First-principles data

When In₂Sc₃P₂N₃ [No. 12] is calculated with HSE12s (remark: doubtful: it includes the strain energy of another functional's geometry), the energy of mixing from In2Sc3N5 and In2Sc3P5 in the C2/m structure is 250.4 meV/atom. When In2Sc3P3N2 [C2/m] is calculated with GGA-PBEsol (remark: doubtful: the cell and its end members may not have kept one structure), the energy of mixing from In2Sc3N5 and In2Sc3P5 in the C2/m structure is 153.7 meV/atom.